Calculated properties

As3GaIn4N2 (space group R3m, rhombohedral) | PET-OMat-S (machine-learned potential) | lowest optical-branch frequency at the BZ center (negative for an imaginary mode) 29.29 1/cm
HgNaP (space group P63mc, hexagonal) | PBEsol | lowest optical-branch frequency at the BZ center (negative for an imaginary mode) 19.91 1/cm
PbZnSe2 (space group R-3m), -3.6% biaxial strain in the (0001) plane | PBEsol | lowest optical-branch frequency at the BZ center (negative for an imaginary mode) 34.32 1/cm
AlBP2 (space group P-6m2, hexagonal) | PBE+D3(BJ) (remark: doubtful) | lowest optical-branch frequency at the BZ center (negative for an imaginary mode) -269.0 1/cm
FeMnW2 (space group P4/mmm, tetragonal) | PET-OMat-S (machine-learned potential) | lowest optical-branch frequency at the BZ center (negative for an imaginary mode) 109.1 1/cm
Al2As3Ga2Sb (space group Cm, monoclinic) | GFN1-xTB (tight binding) | lowest optical-branch frequency at the BZ center (negative for an imaginary mode) 18.74 1/cm
AlMoOs2 (space group Fm-3m, cubic) | PBEsol | lowest optical-branch frequency at the BZ center (negative for an imaginary mode) 177.5 1/cm
α-quartz silica, +2% biaxial strain in the (0001) plane | PBEsol | lowest optical-branch frequency at the BZ center (negative for an imaginary mode) 107.3 1/cm